Calculations on the reaction BuCHCH2 → C6H11* + H* (by C-H scission, on the surface's metal atoms; BuCHCH2 = 1-hexene) on bare TiN(100) slab (1.16 nm² surface unit cell, gas-phase pressure of 10 Pa) with transition-state theory on optB88-vdW//r2SCAN+rVV10 (remark: r2SCAN+rVV10 missed its lab check on sticking probabilities) yield a log10 of the backward rate constant (s⁻¹) at 250 °C of 5.3 and a log10 γ (γ = reaction probability per collision) at 250 °C of -8.8.